Computed values

| formula | system | method | remark | net Mo growth per cycle (300 °C) [atoms/nm²] |
|---|---|---|---|---|
| thermal ALD of Mo on Mo(110) from MoCl4, then Si2H6 | doses: 10 Pa for 2 s then 100 Pa for 10 s, with 5 s purges | a mean-field microkinetic model on optB88-vdW//rev-vdW-DF2 (worse than guessing on published processes) | this model missed its lab check; some by-products' volatility is assumed; self-limited growth, with solid Mo3Si favoured | 6.0 |